Q: What does PET-OMAD-S (machine-learned potential) give for L12 Ag3In (ε_[111] = -0.5%, uniaxial) (remark: without LO-TO splitting)?
A: The highest optical phonon frequency at Γ is 158 cm-1.

Q: What does DFT-r2SCAN give for BiScS3 (P2_1/m, No. 11) (remark: without LO-TO splitting)?
A: The highest optical phonon frequency at Γ is 345 cm-1.

Task: estimate the DFT-PBEsol result for Zr2Se (P6_3/mmc, No. 194) (+1% equibiaxial strain in (11-20)) (remark: without LO-TO splitting).
Answer: highest optical phonon frequency at Γ 239 cm-1

Task: estimate the PET-OMAD-S (machine-learned potential) result for Mg4AgAl (I422, No. 97) (remark: without LO-TO splitting).
Answer: highest optical phonon frequency at Γ 323 cm-1

Task: estimate the DFT-PBEsol result for MgPt5P (P4/mmm) (remark: without LO-TO splitting).
Answer: highest optical phonon frequency at Γ 347 cm-1

Task: estimate the DFT-PBEsol result for TaNbV2O10 (Amm2, No. 38) (remark: without LO-TO splitting).
Answer: highest optical phonon frequency at Γ 984 cm-1

Q: What does DFT-PBEsol give for HfZr2Cu (P4/mmm, No. 123) (+0.8% equibiaxial strain in (001)) (remark: without LO-TO splitting)?
A: The highest optical phonon frequency at Γ is 180 cm-1.

Task: estimate the DFT-PBEsol result for Y2PtAg (Amm2, No. 38) (remark: without LO-TO splitting).
Answer: highest optical phonon frequency at Γ 181 cm-1